First-principles data

formula & case & theory & remark & result \\
\hline
non-crystalline InGaZnO4 & In atom (neighbours O at 2.05, 2.08, 2.09, 2.11 and 2.30 Å; nearest metal Zn at 3.06 Å; 4.64 Å from the defect) at an O vacancy (charge +1; the missing O was bonded to 2 In, 1 Ga and 1 Zn; nearest metals In at 1.8 Å, In at 2.1 Å, Ga at 2.1 Å, Zn at 2.7 Å and In at 3.1 Å) & LAK on r²SCAN geometries & a learned potential made the glass & s-like net spin within the atom's PAW radius 0.005 electrons; on-site p spin magnetisation within the PAW radius 0.006 electrons; nd↑ − nd↓ in the atom's PAW sphere 0.002 electrons \\
amorphous oxide with a metal composition of In:Ga:Zn = 2:3:1 & O atom (neighbours Zn at 1.95 Å (which has 4 O), In at 2.11 Å (5 O), In at 2.15 Å (5 O), In at 2.22 Å (6 O); 3.22 Å from the defect) at an O vacancy (charge +1; the missing O was bonded to 2 In, 1 Ga and 1 Zn; nearest metals In at 1.9 Å, Zn at 2.2 Å, In at 2.4 Å, Ga at 2.6 Å and Ga at 3.7 Å) & r²SCAN & a learned potential made the glass; it may ionize in a larger cell; this form is never the stable one in HSE06 & s-like net spin within the atom's PAW radius 0.006 electrons; on-site p spin magnetisation within the PAW radius 0.042 electrons \\
amorphous oxide with a metal composition of In:Ga:Zn = 1:3:6 & Ga atom (neighbours O at 1.83, 1.85 and 1.87 Å; nearest metal Zn at 3.01 Å; 1.8 Å from the defect) with the most spin in its sphere at an O vacancy (charge +1; the missing O was bonded to 1 Ga and 3 Zn; nearest metals Zn at 1.8 Å, Ga at 1.8 Å, Zn at 2.4 Å, Zn at 2.7 Å and Zn at 3.3 Å) & LAK on r²SCAN geometries & a learned potential made the glass; this form is never the stable one in HSE06 & s-like net spin within the atom's PAW radius 0.076 electrons; on-site p spin magnetisation within the PAW radius 0.093 electrons; nd↑ − nd↓ in the atom's PAW sphere 0.006 electrons \\
amorphous oxide with a metal composition of In:Ga:Zn = 1:2:1 & In atom (neighbours O at 2.09, 2.14, 2.20, 2.24, 2.24 and 2.34 Å; nearest metal Ga at 2.95 Å; 4.74 Å from the defect) at an O vacancy (charge +1; the missing O was bonded to 1 In, 1 Ga and 1 Zn; nearest metals Ga at 1.9 Å, Zn at 2.0 Å, In at 2.6 Å, In at 3.1 Å and Ga at 3.4 Å) & r²SCAN & a learned potential made the glass; this form is never the stable one in HSE06 & s-like net spin within the atom's PAW radius 0.005 electrons; on-site p spin magnetisation within the PAW radius 0.002 electrons; nd↑ − nd↓ in the atom's PAW sphere 0.000 electrons \\
amorphous oxide with a metal composition of In:Ga:Zn = 4:1:1 & O atom (neighbours Zn at 2.00 Å (which has 4 O), In at 2.12 Å (4 O), In at 2.16 Å (5 O), In at 2.32 Å (5 O); 3.01 Å from the defect) at an O vacancy (charge +1; the missing O was bonded to 3 In and 1 Zn; nearest metals In at 2.2 Å, In at 2.3 Å, Zn at 2.6 Å, In at 2.6 Å and Ga at 3.3 Å) & LAK on r²SCAN geometries & a learned potential made the glass; it may ionize in a larger cell; this form is never the stable one in HSE06 & s-like net spin within the atom's PAW radius 0.012 electrons; on-site p spin magnetisation within the PAW radius 0.052 electrons \\
amorphous indium-zinc oxide (1:1 In:Zn) & In atom (neighbours O at 2.08, 2.14, 2.16, 2.17 and 2.19 Å; H at 2.43 Å; nearest metal Zn at 3.05 Å; 2.43 Å from the defect) at interstitial H (charge 0; as H on metal; nearest metals Zn at 1.7 Å, Zn at 1.8 Å, In at 2.4 Å, Zn at 3.2 Å and In at 3.3 Å) & LAK on r²SCAN geometries & a learned potential made the glass; the structure isn't a minimum in HSE06; this form is never the stable one in HSE06 & s-like net spin within the atom's PAW radius -0.002 electrons; on-site p spin magnetisation within the PAW radius -0.002 electrons; nd↑ − nd↓ in the atom's PAW sphere 0.002 electrons \\
amorphous oxide with a metal composition of In:Ga:Zn = 5:1:3 & In atom (neighbours O at 2.05, 2.13, 2.13, 2.14 and 2.33 Å; nearest metal Zn at 2.89 Å; 2.25 Å from the defect) at an O vacancy (charge +1; the missing O was bonded to 3 In and 1 Zn; nearest metals Zn at 1.9 Å, In at 2.1 Å, In at 2.2 Å, In at 2.8 Å and Zn at 3.0 Å) & LAK on r²SCAN geometries & a learned potential made the glass; it may ionize in a larger cell; this form is never the stable one in HSE06 & s-like net spin within the atom's PAW radius 0.004 electrons; on-site p spin magnetisation within the PAW radius 0.000 electrons; nd↑ − nd↓ in the atom's PAW sphere 0.002 electrons \\
amorphous indium-zinc oxide (1:5 In:Zn) & O atom (neighbours Zn at 1.95 Å (which has 4 O), Zn at 1.98 Å (4 O), Zn at 2.02 Å (4 O), Zn at 2.03 Å (4 O); 2.31 Å from the defect) at interstitial H (charge 0; as H on metal; nearest metals Zn at 1.7 Å, Zn at 1.7 Å, Zn at 2.4 Å, Zn at 2.7 Å and Zn at 2.8 Å) & r²SCAN & a learned potential made the glass; this form is never the stable one in HSE06 & s-like net spin within the atom's PAW radius 0.006 electrons; on-site p spin magnetisation within the PAW radius 0.142 electrons \\